Calculated properties

* gaseous Cr(C6H6)(CO)3⁺, doublet, cation of: (benzene)tricarbonylchromium: ωB97X-D3(BJ) shortest Cr-C distance (center to ligand) 1.920 Å, longest Cr-C distance (center to ligand) 2.289 Å, smallest C-Cr-C angle 85 degrees, largest C-Cr-C angle 97 degrees, smallest C-Cr-C6H6 angle 123 degrees, largest C-Cr-C6H6 angle 127 degrees